First-principles data

## clean Si(001)-2×1 at an in-plane strain of +1.5%, reaction P (second layer) + Si (top layer) → P (top layer) + Si (second layer) (direct exchange between the top two layers; the two bonded atoms swap places directly, with no adatom or vacancy to help), 2.44 nm² surface cell
rev-vdW-DF2//r2SCAN+rVV10 results
remark: not checked against measurements; a bare dimer is flat rather than buckled in some state; a higher saddle may lie on the way; its electronic state is in doubt; on this stretched face a flat dimer may be lower
forward barrier, highest climb from a minimum to a saddle point: 1.41 eV
barrier of the reverse reaction, largest rise from a local minimum to a saddle point: 1.97 eV

## Mg at the coincidence interface of Mo(110) with N-terminated TiN(111), most stable site, one solute atom per 0.98 nm², matched at 14:13 surface cells, rotated by 0.8°, TiN strained by 0.2% and -2.7%
DFT (r2SCAN) results
remark: an idealized interface, with no sites tried inside the TiN
r_min(Mg–N) measured from the solute: 2.11 Å
r_min(Mg–Mo) measured from the solute: 2.70 Å
net atomic charge of the Mg solute (Bader): 1.65 e
atomic volume of the Mg solute (Voronoi): 13.7 Å³